Computed values

compound & case & functional & remark & result \\
\hline
amorphous MoO3 with 4.1 OH per nm² (a model of molybdenum's native oxide) & reaction O-H* + HfCl4 → O-HfCl3* + HCl at a full inhibitor layer of ethanol (bound by EtOH + OH* → C2H5O* + H2O; 3.4 per nm²), less one molecule per cell,, 1.46 nm² cell, gas at 10 Pa & transition-state theory on HSE06-D3(BJ)//r2SCAN+rVV10 & not checked against measurements; from a constrained structure, not a true saddle; one patch of a glass that a learned potential made; the products lie above the transition state; with estimated vibrations & log10 of net reaction events per site per second at 150 °C, disregarding competing reactions 0.2; log10 of net reaction events per site per second at 250 °C, disregarding competing reactions 2.8; log10 of net reaction events per site per second at 350 °C, disregarding competing reactions 2.9 \\
bare (0001) face of ruthenium & reaction C8H17S* → C8H17* + S* at a full inhibitor layer of 1-octanethiol (bound by OctSH → C8H17S* + ½ H2; 5.7 per nm²), 1.57 nm² cell & transition-state theory on r2SCAN+rVV10 & this method missed its lab check on layers' densities and losses; the loss may only thin the layer; the product can fall back, so it assumes a further step that takes 1 s; the products may lie far above their lowest places; with estimated vibrations & log10 of net reaction events per site per second at 150 °C, disregarding competing reactions -5.2; log10 of net reaction events per site per second at 250 °C, disregarding competing reactions -4.2; log10 of net reaction events per site per second at 350 °C, disregarding competing reactions -3.6; log10 of net reaction events per site per second at 450 °C, disregarding competing reactions -3.1 \\
bare (111) face of copper & reaction [C2F3O2]* + Ru(tmm)(CO)3 → [C2F3O2]Ru(tmm)(CO)2* + CO (Ru(tmm)(CO)3 = tricarbonyl(trimethylenemethane)ruthenium) at a full inhibitor layer of CF3COOH (bound by CF3COOH → C2O2F3* + ½ H2; 6.1 per nm²), less one molecule per cell,, 1.48 nm² cell, gas at 10 Pa & transition-state theory on r2SCAN+rVV10 & not checked against measurements; a higher saddle may lie on the way; no saddle was found; the products lie above the transition state; with estimated vibrations & log10 of net reaction events per site per second at 150 °C, disregarding competing reactions -19.2; log10 of net reaction events per site per second at 250 °C, disregarding competing reactions -15.7; log10 of net reaction events per site per second at 350 °C, disregarding competing reactions -13.2 \\
amorphous Si$_{3}$N$_{4}$ with 4.3×10¹⁴ cm⁻² NH$_{2}$ and 4.3×10¹⁴ cm⁻² NH & reaction [C2H3O2]* + MoCp2H2 → H* + [C2H3O2]MoH(C5H5)2 (MoCp2H2 = bis(cyclopentadienyl)dihydridomolybdenum) at a full inhibitor layer of acetic acid (bound by AcOH + NH2* → C2H3O2* + NH3; 4.3 per nm²), less one molecule per cell,, 1.16 nm² cell, gas at 10 Pa & transition-state theory on rev-vdW-DF2//r2SCAN+rVV10 & not checked against measurements; a higher saddle may lie on the way; an unconfirmed saddle; its edge-sharing tetrahedra may be unusually reactive; one patch of a glass that a learned potential made; the slab has a lower form; with estimated vibrations & log10 of net reaction events per site per second at 150 °C, disregarding competing reactions -29.8; log10 of net reaction events per site per second at 250 °C, disregarding competing reactions -24.4; log10 of net reaction events per site per second at 350 °C, disregarding competing reactions -20.7 \\
Si(100) (2×1) reconstructed surface with every dimer atom capped by one H & reaction Si-H* + Mo(NtBu)2(NMe2)2 → Si-(Mo(NtBu)2(NMe2)2·H)* (Mo(NtBu)2(NMe2)2 = bis(tert-butylimido)bis(dimethylamido)molybdenum), 2.36 nm² cell, gas at 10 Pa & transition-state theory on HSE06-D3(BJ)//r2SCAN+rVV10 & r2SCAN+rVV10 missed its lab check on sticking probabilities; the product can fall back, so it assumes a further step that takes 1 s; with estimated vibrations & log10 of net reaction events per site per second at 150 °C, disregarding competing reactions -6.6; log10 of net reaction events per site per second at 250 °C, disregarding competing reactions -6.8; log10 of net reaction events per site per second at 350 °C, disregarding competing reactions -8.2; log10 of net reaction events per site per second at 450 °C, disregarding competing reactions -9.1 \\
a-HfO$_{2}$ with a surface OH coverage of 6.7 per nm² & reaction O-H* + Hf(NEtMe)4 → O-Hf(NEtMe)3* + HNEtMe (Hf(NEtMe)4 = tetrakis(ethylmethylamido)hafnium), 1.19 nm² cell, gas at 10 Pa & transition-state theory on HSE06-D3(BJ)//r2SCAN+rVV10 & r2SCAN+rVV10 missed its lab check on sticking probabilities; an upper limit; crowded by its periodic images; includes a rearrangement of the surface; one patch of a glass that a learned potential made & log10 of net reaction events per site per second at 150 °C, disregarding competing reactions 4.1; log10 of net reaction events per site per second at 250 °C, disregarding competing reactions 4.1; log10 of net reaction events per site per second at 350 °C, disregarding competing reactions 4.0; log10 of net reaction events per site per second at 450 °C, disregarding competing reactions 4.0 \\
hydroxylated monoclinic ZrO$_{2}$(-111) facet bearing 4.5 bridging OH groups per square nanometer & reaction O-H* + MoO2Cl2 → O-MoO2Cl* + HCl at a full inhibitor layer of butanethiol (bound by BuSH + OH* → C4H9S* + H2O; 3.0 per nm²), 1.33 nm² cell, gas at 10 Pa & transition-state theory on ωB97M-V//r2SCAN+rVV10 & not checked against measurements; from a constrained structure, not a true saddle; the products lie above the transition state; the separated products may be too high; with estimated vibrations & log10 of net reaction events per site per second at 250 °C, disregarding competing reactions 0.0; log10 of net reaction events per site per second at 400 °C, disregarding competing reactions 2.9; log10 of net reaction events per site per second at 550 °C, disregarding competing reactions 3.1 \\
a-SiO$_{2}$ with a surface OH coverage of 4.1 per nm² & reaction O-H* + LaCp3 → O-La(C5H5)2* + CpH (LaCp3 = tris(cyclopentadienyl)lanthanum) at a full inhibitor layer of (dimethylamino)trimethylsilane (bound by SiMe3(NMe2) + H* → SiC3H9* + C2H7N; 2.8 per nm²), 1.45 nm² cell, gas at 10 Pa & transition-state theory on optB88-vdW//r2SCAN+rVV10 & not checked against measurements; a spectator ligand has slipped on or left its metal; one patch of a glass that a learned potential made; the slab has a lower form; with estimated vibrations & log10 of net reaction events per site per second at 150 °C, disregarding competing reactions -22.5; log10 of net reaction events per site per second at 250 °C, disregarding competing reactions -18.5; log10 of net reaction events per site per second at 350 °C, disregarding competing reactions -15.8 \\
bare Mo(110) & reaction [C4H9S]* + InCp → C5H5* + [C4H9S]In (InCp = (cyclopentadienyl)indium) at a full inhibitor layer of butanethiol (bound by BuSH → C4H9S* + ½ H2; 5.9 per nm²), 1.54 nm² cell, gas at 10 Pa & transition-state theory on optB88-vdW//r2SCAN+rVV10 & not checked against measurements; a higher saddle may lie on the way; an unconfirmed saddle; the separated products may be too high; with estimated vibrations & log10 of net reaction events per site per second at 150 °C, disregarding competing reactions -26.1; log10 of net reaction events per site per second at 250 °C, disregarding competing reactions -21.2; log10 of net reaction events per site per second at 350 °C, disregarding competing reactions -17.8 \\
bare (0001) face of cobalt & reaction Ru(tmm)(CO)3 → C7H5O3Ru* + H* (by C-H scission; Ru(tmm)(CO)3 = tricarbonyl(trimethylenemethane)ruthenium) at a full inhibitor layer of butanal (bound by butanal → C4H7O* + ½ H2; 6.1 per nm²), less one molecule per cell,, 1.47 nm² cell, gas at 10 Pa & transition-state theory on r2SCAN+rVV10 & not checked against measurements; an unconfirmed saddle; assumes that the H is carried off; the inhibitors move aside, over an unknown barrier; the reference layer relaxed to a lower form; the top may be a constrained point on the way into the layer; with estimated vibrations & log10 of net reaction events per site per second at 150 °C, disregarding competing reactions -16.0; log10 of net reaction events per site per second at 250 °C, disregarding competing reactions -13.2; log10 of net reaction events per site per second at 350 °C, disregarding competing reactions -11.3 \\
a-Ta$_{2}$O$_{5}$ with a surface OH coverage of 4.7 per nm² & reaction MoCp2H2 → MoH(C5H5)2* + H* (MoCp2H2 = bis(cyclopentadienyl)dihydridomolybdenum), 1.27 nm² cell, gas at 10 Pa & transition-state theory on HSE06-D3(BJ)//r2SCAN+rVV10 & r2SCAN+rVV10 missed its lab check on sticking probabilities; one patch of a glass that a learned potential made; the product can fall back, so it assumes a further step that takes 1 s; the slab has a lower form; with estimated vibrations & log10 of net reaction events per site per second at 150 °C, disregarding competing reactions -12.6; log10 of net reaction events per site per second at 250 °C, disregarding competing reactions -10.3; log10 of net reaction events per site per second at 350 °C, disregarding competing reactions -10.2; log10 of net reaction events per site per second at 450 °C, disregarding competing reactions -10.7 \\
TiN(100) (clean surface) & reaction [C6H6N]* + W(CO)6 → [C6H6N]W(CO)5* + CO at a full inhibitor layer of aniline (bound by aniline → C6H6N* + ½ H2; 4.5 per nm²), 1.78 nm² cell, gas at 10 Pa & transition-state theory on r2SCAN+rVV10 & not checked against measurements; from a constrained structure, not a true saddle; its electronic state is in doubt; the final products' energy is unknown; with estimated vibrations & log10 of net reaction events per site per second at 150 °C, disregarding competing reactions -62.6; log10 of net reaction events per site per second at 250 °C, disregarding competing reactions -51.0; log10 of net reaction events per site per second at 350 °C, disregarding competing reactions -43.1 \\
bare (110) face of tungsten & reaction C11H19O2* + H2 → Hthd + H* at a full inhibitor layer of 2,2,6,6-tetramethyl-3,5-heptanedione (enol) (bound by Hthd → C11H19O2* + ½ H2; 1.3 per nm²), 1.48 nm² cell, gas at 10 Pa & transition-state theory on optB88-vdW//r2SCAN+rVV10 & r2SCAN+rVV10 missed its lab check on layers' densities and losses & log10 of net reaction events per site per second at 150 °C, disregarding competing reactions -28.1; log10 of net reaction events per site per second at 250 °C, disregarding competing reactions -18.9; log10 of net reaction events per site per second at 350 °C, disregarding competing reactions -13.7; log10 of net reaction events per site per second at 450 °C, disregarding competing reactions -10.5 \\
Cu2O(100) with 5.6 bridging OH per nm² (a model of copper's native oxide), carrying the product of Ru(cymene)(chd) → C16H21Ru* + H* (by C-H scission, and then H2O leaves to the gas, taking the surface's OH with it) & reaction Ru(cymene)(C6H7)* + H2 → RuH(C6H7)(cymene·H)*, 1.43 nm² cell, gas at 10 Pa & transition-state theory on optB88-vdW//r2SCAN+rVV10 & not checked against measurements; a lower path may exist; the precursor's own reaction is doubtful; the product can fall back, so it assumes a further step that takes 1 s; with estimated vibrations & log10 of net reaction events per site per second at 150 °C, disregarding competing reactions -22.2; log10 of net reaction events per site per second at 250 °C, disregarding competing reactions -19.9; log10 of net reaction events per site per second at 350 °C, disregarding competing reactions -18.4; log10 of net reaction events per site per second at 450 °C, disregarding competing reactions -17.2 \\
hydroxylated h-La$_{2}$O$_{3}$(0001) with 10.0 OH nm⁻² & reaction MoO2Cl2 → MoO2Cl* + Cl* at a full inhibitor layer of aniline (bound by aniline + OH* → C6H6N* + H2O; 3.3 per nm²), less one molecule per cell,, 1.20 nm² cell, gas at 10 Pa & transition-state theory on r2SCAN+rVV10 & not checked against measurements; from a constrained structure, not a true saddle; the product can fall back, so it assumes a further step that takes 1 s; the slab has a lower form; the surface has many forms, and lower ones may exist; with estimated vibrations & log10 of net reaction events per site per second at 250 °C, disregarding competing reactions -1.0; log10 of net reaction events per site per second at 400 °C, disregarding competing reactions -3.4; log10 of net reaction events per site per second at 550 °C, disregarding competing reactions -5.4 \\
clean C54-TiSi$_{2}$(001) & reaction Hf(MeCp)2Me(OMe) → Hf(MeCp)2(OMe)* + Me* (Hf(MeCp)2Me(OMe) = methoxo(methyl)bis(methylcyclopentadienyl)hafnium), 1.57 nm² cell, gas at 10 Pa & transition-state theory on rev-vdW-DF2//r2SCAN+rVV10 & this method missed its lab check on sticking probabilities; a lower, reacted state exists; its electronic state is in doubt; other bonds change too; the product can fall back, so it assumes a further step that takes 1 s; the saddle may be that of another motion; the slab has a lower form; with estimated vibrations & log10 of net reaction events per site per second at 150 °C, disregarding competing reactions 4.1; log10 of net reaction events per site per second at 250 °C, disregarding competing reactions 4.1; log10 of net reaction events per site per second at 350 °C, disregarding competing reactions 3.7; log10 of net reaction events per site per second at 450 °C, disregarding competing reactions 1.2 \\
a-Al$_{2}$O$_{3}$ with a surface OH coverage of 7.2 per nm² & reaction O-H* + MoCl5 → O-MoCl4* + HCl at a full inhibitor layer of benzoic acid (bound by PhCOOH + OH* → C7H5O2* + H2O; 4.5 per nm²), less one molecule per cell,, 1.11 nm² cell, gas at 10 Pa & transition-state theory on r2SCAN+rVV10 & not checked against measurements; an unconfirmed saddle; one patch of a glass that a learned potential made; other bonds change too; the slab has a lower form; with estimated vibrations & log10 of net reaction events per site per second at 250 °C, disregarding competing reactions -1.1; log10 of net reaction events per site per second at 400 °C, disregarding competing reactions -1.2; log10 of net reaction events per site per second at 550 °C, disregarding competing reactions -1.2 \\
bare (111) face of platinum & reaction Ru(cymene)(chd) → Ru(chd)* + cymene* (Ru(cymene)(chd) = (1,3-cyclohexadiene)(p-cymene)ruthenium), 1.07 nm² cell, gas at 10 Pa & transition-state theory on r2SCAN+rVV10 & this method missed its lab check on sticking probabilities; crowded by its periodic images; from a constrained structure, not a true saddle; its electronic state is in doubt; the adsorbed molecule has a nearly broken bond; the product can fall back, so it assumes a further step that takes 1 s; with estimated vibrations & log10 of net reaction events per site per second at 150 °C, disregarding competing reactions 2.7; log10 of net reaction events per site per second at 250 °C, disregarding competing reactions 2.3; log10 of net reaction events per site per second at 350 °C, disregarding competing reactions 2.0; log10 of net reaction events per site per second at 450 °C, disregarding competing reactions 1.8 \\
Ge(100)-(2×1), with one H on each dimer atom & reaction MoOCl4 → MoOCl3* + Cl*, 1.28 nm² cell, gas at 10 Pa & transition-state theory on rev-vdW-DF2//r2SCAN+rVV10 & this method missed its lab check on sticking probabilities; an electron probably moves on adsorption; the product can fall back, so it assumes a further step that takes 1 s; the saddle may be that of another motion; with estimated vibrations & log10 of net reaction events per site per second at 150 °C, disregarding competing reactions -13.2; log10 of net reaction events per site per second at 250 °C, disregarding competing reactions -13.1; log10 of net reaction events per site per second at 350 °C, disregarding competing reactions -13.1; log10 of net reaction events per site per second at 450 °C, disregarding competing reactions -13.1 \\
wurtzite CoO(0001) with 5.7 bridging OH per nm² (a model of cobalt's native oxide) & reaction O-H* + Ru(tmm)(CO)3 → O-Ru(CO)3(tmm·H)* (Ru(tmm)(CO)3 = tricarbonyl(trimethylenemethane)ruthenium) at a full inhibitor layer of (dimethylamino)trimethylsilane (bound by SiMe3(NMe2) + H* → SiC3H9* + C2H7N; 2.8 per nm²), 1.40 nm² cell, gas at 10 Pa & transition-state theory on r2SCAN+rVV10 & not checked against measurements; from a constrained structure, not a true saddle; the final products' energy is unknown; with estimated vibrations & log10 of net reaction events per site per second at 150 °C, disregarding competing reactions -51.5; log10 of net reaction events per site per second at 250 °C, disregarding competing reactions -41.8; log10 of net reaction events per site per second at 350 °C, disregarding competing reactions -35.2 \\
hydroxylated rutile SnO$_{2}$(110), with 4.7 terminal OH and 4.7 bridging OH per nm² & reaction O-[C3H9Si]* + Ru(EtCp)2 → O-Ru(EtCp)* + [C3H9Si]EtCp (Ru(EtCp)2 = bis(ethylcyclopentadienyl)ruthenium) at a full inhibitor layer of (dimethylamino)trimethylsilane (bound by SiMe3(NMe2) + H* → SiC3H9* + C2H7N; 2.3 per nm²), less one molecule per cell,, 1.29 nm² cell, gas at 10 Pa & transition-state theory on optB88-vdW//r2SCAN+rVV10 & not checked against measurements; a higher saddle may lie on the way; a product has no bond to the surface, and might desorb; from a constrained structure, not a true saddle; may be too low, as electrons probably enter the slab's coarsely sampled conduction band; other bonds change too; sensitive to the slab's thickness; the true top may be higher; with estimated vibrations & log10 of net reaction events per site per second at 150 °C, disregarding competing reactions -42.0; log10 of net reaction events per site per second at 250 °C, disregarding competing reactions -32.9; log10 of net reaction events per site per second at 350 °C, disregarding competing reactions -27.1 \\
amorphous WO3 with 4.1 OH per nm² (a model of tungsten's native oxide), carrying the product of O-H* + Ru(dmbd)(CO)3 → O-Ru(CO)3(dmbd·H)* & reaction Ru(CO)3(dmbd·H)* + H2 → RuH(CO)3* + dmbd·H2, 1.46 nm² cell, gas at 10 Pa & transition-state theory on rev-vdW-DF2//r2SCAN+rVV10 & not checked against measurements; a higher saddle may lie on the way; one patch of a glass that a learned potential made & log10 of net reaction events per site per second at 150 °C, disregarding competing reactions -9.2; log10 of net reaction events per site per second at 250 °C, disregarding competing reactions -6.7; log10 of net reaction events per site per second at 350 °C, disregarding competing reactions -5.0; log10 of net reaction events per site per second at 450 °C, disregarding competing reactions -3.7 \\